Simulation summary

1. an extra Zn atom in hydrogenated amorphous carbon (a-C:H) with 36% H, Fermi level at mid-gap: r²SCAN+rVV10 on r²SCAN geometries (remark: not checked against measurements; the glass is a bond-switching model; no lower charge was tried) thermodynamically stable charge state 0.00 e